{"compound": "Ir-Sn compound IrSn2", "space_group": "Fm-3m", "method": "DFT-HSE06", "calculated band gap [eV]": 0.00, "experiment": "band gap 0 eV (a metal, no gap)"}
{"compound": "C3H12AlN", "space_group": "R3m", "system": "at 3 GPa", "method": "evGW@r2SCAN", "calculated band gap [eV]": 9.31}